First-principles data

Crystal	System	Functional	Remark	Energy of the transition state relative to the neutral passivated site alone and a hole at the valence edge of Si [eV]	Energy of the final state relative to the neutral passivated site alone and a hole at the valence edge of Si [eV]
Si dangling bond back-bonded to three Si atoms near the HfSiO4/Si(001) interface	0.6 Å into the Si from interface 1, the upper (001) face of Si against HfSiO4, total charge +1, reaction: Si-H → bare Si + H in a nearby bond	HISS	one path at one site in one model; the same calculation in HSE06 missed its lab check	2.19	1.10
SiO2 on Si(001), model 2	Si dangling bond (backed by three Si, a model of the Pb1 centre) near the interface, 1.1 Å into the Si from interface 2, total charge +1, reaction: Si-H → H in one of that atom's back bonds	DFT (r2SCAN)	one path at one site in one model; the same calculation in HSE06 missed its lab check	2.01	1.62